Relaxed structures from a DFT study of the gas-phase insertion WH2Cp2 + SiF2 → WH(SiHF2)Cp2

They can include metastable forms and fragments. Learned potentials proposed many of the starting structures.

A free molecule (10 C, 2 F, 12 H, 1 Si and 1 W atoms, singlet), relaxed in ωB97X-D3(BJ):
26
pbc="F F F"
W -0.153 -0.122 0.093
C -0.647 0.806 2.193
H -1.662 0.941 2.56
C 0.151 -0.352 2.362
H -0.134 -1.249 2.909
C 1.41 -0.109 1.713
H 2.254 -0.796 1.699
C 1.378 1.192 1.123
H 2.184 1.709 0.608
C 0.084 1.749 1.42
H -0.245 2.758 1.183
C 0.67 -0.837 -1.889
H 1.292 -0.263 -2.573
C 1.113 -1.743 -0.879
H 2.149 -1.909 -0.589
C -0.023 -2.415 -0.325
H -0.004 -3.146 0.482
C -1.176 -1.938 -0.982
H -2.2 -2.242 -0.778
C -0.771 -0.951 -1.93
H -1.429 -0.438 -2.626
F 0.655 2.983 -1.185
Si -0.544 1.881 -1.271
H -0.685 1.698 -2.747
F -1.834 2.786 -0.881
H -1.832 0.009 0.309

The reactants' complex (10 C, 2 F, 12 H, 1 Si and 1 W atoms, singlet), relaxed in ωB97X-D3(BJ):
26
pbc="F F F"
W 0.202 0.089 -0.134
C 0.216 -2.126 -0.459
H 0.465 -2.829 0.333
C -1.102 -1.659 -0.777
H -2.033 -1.943 -0.289
C -0.974 -0.816 -1.927
H -1.79 -0.274 -2.401
C 0.387 -0.772 -2.314
H 0.791 -0.199 -3.146
C 1.142 -1.562 -1.402
H 2.214 -1.742 -1.451
C -0.119 0.425 2.091
H -1.034 0.178 2.626
C 0.221 1.703 1.541
H -0.442 2.565 1.505
C 1.536 1.644 1.021
H 2.058 2.46 0.525
C 2.036 0.325 1.206
H 3.028 -0.025 0.928
C 1.017 -0.426 1.885
H 1.109 -1.454 2.231
H 0.895 1.213 -1.187
H -1.027 1.217 -0.531
F -2.675 2.328 0.84
Si -2.78 0.746 0.408
F -3.343 0.933 -1.124
